Simulation summary

the gas-phase ion-pair formation e⁻ + GeMe3Cl → GeMe3⁺ + Cl⁻ + e⁻ was studied in PBE0-D3(BJ)//ωB97X-D3(BJ) (remark: not checked against measurements), where its thermodynamic threshold (T = 0 K) equals 7.19 eV.

the gas-phase dissociative electron attachment e⁻ + SiMe2F2 → SiMeF2 + CH3⁻ was studied in CCSD(T)//ωB97X-D3(BJ) (remark: not checked against measurements), where its thermodynamic threshold (T = 0 K) equals 4.13 eV.